DFT results

crystal & symmetry & case & functional & remark & result \\
\hline
bare amorphous InGaZnO4 & - & etch step Br2(g) → Br (on 1 In and 1 Zn) + Br (on 1 O) (Br2 breaking its Br-Br bond), 1.16 nm² cell & r2SCAN+rVV10 & one patch of a glass that a learned potential made & energy of the highest occupied state of the initial slab, referenced to vacuum -7.25 eV; E$_{LUMO}$ − E$_{vac}$ of the slab before reaction -5.33 eV; change in outward dipole moment per cell from the initial surface to the adsorbed products 0.24 e Å \\
thermal ALD of Al3Ta on Al-terminated Al3Ta(110) from Ta(N(CH3)2)5, then AlH3(N(CH3)3) & - & doses: 10 Pa for 2 s then 100 Pa for 10 s, with 5 s purges & a mean-field microkinetic model on r2SCAN+rVV10//rev-vdW-DF2 (worse than guessing on published processes) & this model missed its lab check; the model has no sink for the precursor's carbon, so any that stays limits growth; saturation is unsure, as dense layers rebuild the surface; the cycles deposit an excess of the co-reactant's metal, off the film's composition; the co-reactant alone keeps depositing its own metal & net areal density of Al atoms added per cycle at 300 °C 10000 atoms/nm²; net areal density of Ta atoms added per cycle at 300 °C 0.18 atoms/nm² \\
IrSi (iridium monosilicide) & Pnma, orthorhombic & freestanding (100) thin film (t = 1.11 nm), 12 atomic layers, both faces Si-terminated and cut 1.00 Å above the next Ir layer & DFT-r2SCAN & not checked against measurements & excess energy with respect to bulk at 0 K 0.440 eV/atom; effective surface energy γ$_{eff}$ at 0 K (excess energy per nominal area) 2.76 J/m^2 \\
bare W(110) slab & - & thiophene adsorbed, 1.13 nm² cell, gas at 10 Pa & transition-state theory on rev-vdW-DF2//r2SCAN+rVV10 & this method missed its lab check on desorption & base-10 logarithm of the equilibrium fractional coverage of the intact adsorbate at 250 °C, without reactions 0.0 \\
H_i defect in amorphous In-Ga-Zn oxide, cation ratio In:Ga:Zn = 2:1:2 & - & 161-atom sample no. 1, Fermi level at the conduction band minimum, against ½H2 & HISS & a learned potential made the glass; the activation energy is too high, to judge by measurements & E$_f$ + E$_m$ (lowest formation energy, long-range migration barrier), q = +1 0.43 eV \\
amorphous indium zinc oxide with an atomic In:Zn ratio of 1:1 & - & O atom (bonded to 3 In at 2.02 to 2.27 Å), defect-free, quenched sample 2 & DFT-r2SCAN & such values missed their lab check; a learned potential made the glass & C_Q(¹⁷O) 6.07 MHz; asymmetry parameter η of the electric field gradient tensor 0.02 \\
Si-O bond-breaking step in wet etching of low-k SiCOH (modeled by the Si(CH$_3$)(OH)$_2$-OSiH$_3$ cluster) by HCl in water & - & 3 further explicit waters, etchant at 1 mol/L, its parts already together, associative path & ωB97M-V/C-PCM//B3LYP-D4 & this method missed its lab check; the change with temperature is unreliable & decadic logarithm of the Eyring–Polanyi rate per bond in s⁻¹ at 80 °C with the pre-formed etchant complex at 1 mol dm⁻³ -0.6 \\
dissociative electron attachment to gas-phase Si(O)HBr yielding Br⁻ and Si(O)H & - & - & PBE0-D3(BJ)//ωB97X-D3(BJ) & not checked against measurements & 0 K thermochemical threshold energy 0.46 eV \\
additional potassium atom in the amorphous Ta$_2$O$_5$ matrix & - & charge +1, mean over cells & HSE06 on r2SCAN geometries & not checked against measurements; a learned potential made the glass; a lower path may be missing & ΔE‡ for 10 Å migration from the lowest-energy site 2.79 eV \\
wurtzite ZnO with Mg on 33.3% of the cation sites & - & (0001) film at -1% biaxial strain, one quasi-random Zn32Mg16O48 cell, lowest unconstrained path found for polarization reversal in 48 formula units & HSE06 on r2SCAN+rVV10 geometries & - & calculated band gap E$_g$ (at the transition state) 3.32 eV \\
AlN(0001) with NH$_3$ adsorbed on a quarter of the first-layer Al atoms and NH$_2$ on all the others & - & surface Al atom (bonded to 3 N, and to F of the adsorbate; 2.0 Å below the adsorbate-free surface's top heavy atom) beside reacted F2 (split into HF (with H from the slab, with no bond to the surface) and F (on Al)), coverage 1.00 per nm² & PBEsol ΔSCF on r2SCAN+rVV10 geometries & its lab check passed, but had no case like this; the slab has an unscreened polarization field; the slab's own field lowers the top's lines by roughly 0.55 eV against the substrate's; other products may be lower & Al 2p3/2 relative binding energy (substrate line set to zero) 0.13 eV \\
(101)-oriented α-cristobalite SiO$_2$ with 4.9 × 10¹⁴ surface F atoms/cm² & - & surface F atom (bonded to Si, and to Zr of the adsorbate; level with the adsorbate-free surface's top heavy atom) beside intact adsorbed ZrCl4, coverage 0.61 per nm² & r2SCAN+rVV10 & - & internuclear distance of the fluorine-silicon bond 1.60 angstrom; d(F–Zr_ads) 2.58 angstrom \\
H$_2$O + Si(SiH$_3$)(OSiH$_3$)$_3$ → Si(OH)(OSiH$_3$)$_3$ + SiH$_4$ (in water) & - & undissociated molecules at 1 mol/L in pure water, no explicit solvent & DLPNO-CCSD(T)/CBS//B3LYP-D4 plus ωB97M-V/SMD solvation & checked against only a few measurements & free-energy change ΔG from reactants to products at 25 °C -121.0 kJ mol⁻¹ \\
gaseous Mo(CO)2(NO) & - & name: dicarbonyl(nitrosyl)molybdenum & binary-encounter-Bethe (BEB) theory on Hartree-Fock orbitals with an ωB97M-V threshold & not checked against measurements; its ionization threshold is unsure; Hartree-Fock's electronic state may differ from DFT's & maximum total EI cross section 13.1 Å²; peak position of the electron-impact ionization cross section 88 eV \\
an O vacancy holding two H in amorphous In-Ga-Zn oxide (In:Ga:Zn = 2:1:3) & - & mean over sites & r2SCAN + transition-state theory & a learned potential made the glass; not checked against measurements & log10(k/s⁻¹) of the lowest-barrier metal-to-metal H hop at 100 °C, q = 0 2.4; log10(k/s⁻¹) of the lowest-barrier metal-to-metal H hop at 250 °C, q = 0 5.5; log10(k/s⁻¹) of the lowest-barrier metal-to-metal H hop at 400 °C, q = 0 7.1 \\
gaseous In(OMe)3 & - & name: trimethoxoindium & ωB97M-V//ωB97X-D3(BJ) & - & O 2p contribution to the orbital from which the electron is removed in vertical ionisation 79 %; H 1s contribution to the orbital from which the electron is removed in vertical ionisation 13 %; C 2p contribution to the orbital from which the electron is removed in vertical ionisation 5 %; RMS radius of the orbital vacated by vertical ionization 1.6 angstrom \\
HfF$_4$ (100) surface & - & reaction Hf(C2H5)* + 3 F* → Hf vacancy + HfF3(C2H5)(g) at a top Hf atom (originally bonded to 6 F), 1.52 nm² cell & RPBE//r2SCAN+rVV10 & not checked against measurements & etch product desorption energy 0.46 eV \\
Sc_Mo defect 3.1 Å beneath the Si-terminated surface of tetragonal MoSi$_2$(112) & - & - & rev-vdW-DF2 & this method missed its lab check on pure metals & Sc_Mo defect formation energy with chemical potentials from solid Sc and solid Mo 0.55 eV; segregation energy ΔE$_{seg}$ referenced to a like site 5.0 Å beneath the surface (negative values favour this site) -0.72 eV \\
clean (2×1)-reconstructed Si$_{0.5}$Ge$_{0.5}$(001) & - & reaction BH3(g) → BH2* + H* (dissociative adsorption) at the two atoms of one dimer (bare Si and bare Si), 2.46 nm² cell & r2SCAN+rVV10 & one random arrangement of the alloy & d_B-Si (new bond, final state) 1.94 angstrom; d_H-Si (new bond, final state) 1.50 angstrom \\
AlSb (aluminum antimonide) & F$\bar{4}$3m, cubic & hexagonal stacking inclusion, four layers thick, on (111), both faces together, repeated every 57 Å & HSE06 on r2SCAN geometries & not checked against measurements & calculated bandgap narrowing 0.076 eV; VBM shift relative to the perfect crystal 0.056 eV; conduction band minimum relative to that of the pristine bulk -0.020 eV; calculated reference band gap, defect-free bulk 1.767 eV \\
the reaction BH3* → BH2* + H* on Rh(111) & - & - & RPBE//rev-vdW-DF2 & - & forward barrier E$_a$,fwd, referenced to the adsorbed reactant 0.03 eV; apparent activation barrier, referenced to the gas-phase reactant -2.00 eV \\
iPrOH adsorbed on bare CoSi2(111), ending in a Si-Co-Si trilayer & - & coverage 0.91 per nm², intact & r2SCAN+rVV10 & - & distortion energy of the surface on adsorption 0.06 eV; adsorbate contribution to the deformation energy 0.15 eV; interaction energy of the deformed adsorbate and surface -1.19 eV; nonlocal dispersion contribution to the adsorption energy -0.32 eV \\
Ru(0001) surface with a 1/4 ML p(2×2) oxygen adlayer in hcp hollow sites & - & surface O atom (bonded to 2 Ru, and to C of the adsorbate; 0.5 Å above the adsorbate-free surface's top heavy atom) beside intact adsorbed hexafluorobutadiene, coverage 0.99 per nm² & r2SCAN ΔSCF on r2SCAN+rVV10 geometries & its lab check passed, but had no case like this; at best metastable, as a reacted form is lower; a bond of the surface opens & O 1s BE (vs. E$_F$, one-point calibration to experiment) 531.19 eV \\
first transition state along the H$_3$PO$_4$-mediated Si–N hydrolysis pathway of an aqueous Si(CH$_3$)$_2$(NH$_2$)-NHSiH$_3$ cluster representing SiCN & - & 3 further explicit waters, etchant at 1 mol/L, associative path; at this point: Si-O forms & ωB97M-V/SMD//B3LYP-D4 & - & WBI of the Si–N bond to the leaving group 0.79; q$_{IAO}$(central Si) 1.56 e; intrinsic atomic orbital (IAO) charge of the departing nitrogen -1.15 e; forming-bond Si–O Wiberg index 0.18 \\
Cl substituting for Mo at the coincidence interface of tetragonal MoSi2(110) with Ti(0001) & - & one solute atom per 0.71 nm², matched at 4:9 surface cells, rotated by 0.1°, Ti strained by 2.8% and 2.5% & DFT-r2SCAN & not checked against measurements; an idealized interface, with no sites tried inside the Ti & lowest segregation energy, referenced to a substitutional site in bulk MoSi$_2$ (negative values favour segregation) -4.59 eV \\
LiI⁺ → I⁺ + Li (gas phase) & - & - & ωB97M-V//ωB97X-D3(BJ) & not checked against measurements & fragmentation energy at 0 K 5.65 eV \\
gaseous NH2Br & - & name: bromoamine & ωB97X-D3(BJ) & - & ZPE 0.714 eV \\
substrate-free ZrO$_2$ film 8 cation layers thick, cut parallel to the (110) plane of the monoclinic P21/c crystal & - & with 1 HF taken up on each face per 39 Å² cell & one-shot HSE06 on r2SCAN+rVV10 orbitals and geometries & this method missed its lab check; sensitive to the arrangement of H; the k-mesh can miss a band edge & ionisation potential from the bulk valence band maximum averaged over the two faces 8.38 eV \\
non-crystalline silicon oxycarbide containing 9 atom % C but no H (simulation cell Si$_{42}$C$_{10}$O$_{64}$) & - & reaction Si-O + HF → Si-F + H-O of one molecule with one Si-O bond, at one 1.6 Å bond picked as typical, with the attacked Si bonded to 3 O and 1 C, and the leaving O to 2 Si at an angle of 131° to the bond, before the molecule comes & r2SCAN+rVV10 & the glass is a bond-switching model & net charge on the attacked Si by Bader partitioning 3.14 e; q$_{Bader}$(leaving O) -1.63 e \\
EtCp adsorbed on Ni/Si-terminated NiSi(010) (axes b < a < c) & - & - & rev-vdW-DF2 & - & net charge of the adsorbed species by Bader analysis -1.74 e; adsorbate-induced work function change, one adsorbate per 1.16 nm² -0.72 eV; maximum harmonic vibrational wavenumber of the adsorbate 3083 cm-1 \\
the reaction Al(CH3CH(CH2)CH3)2(Cp)* → Al(CH3CH(CH2)CH3)(Cp)* + CH3CH(CH2)CH3* on Al/Rh-terminated RhAl(110) & - & - & r2SCAN+rVV10//rev-vdW-DF2 & the same calculation in rev-vdW-DF2 missed its lab check & forward barrier E$_a$,fwd, referenced to the adsorbed reactant 0.34 eV; apparent activation barrier, referenced to the gas-phase reactant -2.61 eV \\
AuAl & P2$_1$/m, monoclinic & stoichiometric crystal, cell with β = 92° & r2SCAN + transition-state theory with r2SCAN vibrations & this method missed its lab check on diffusion in compounds; a lower path may exist & activation energy for net-transport (non-tracer) diffusion of whole formula units along the b axis at 300 °C 1.66 eV; log10 of the mass-transport (not tracer) diffusion coefficient of whole formula units in cm²/s at 100 °C along the b axis -23.9; log10 of the mass-transport (not tracer) diffusion coefficient of whole formula units in cm²/s at 300 °C along the b axis -16.1; log10 of the mass-transport (not tracer) diffusion coefficient of whole formula units in cm²/s at 400 °C along the b axis -13.9; D$_0$,b(formula unit), net transport, not tracer 0.03 cm²/s; diffusional activation volume, net transport of stoichiometric formula units rather than tracer, b direction 0.86 atomic volumes \\